Simulation summary

Crystal & Theory & Remark & Zero-frequency dielectric constant \\
\hline
amorphous Zn75Hf25 oxide & r²SCAN & a learned potential made the glass & 15.339 \\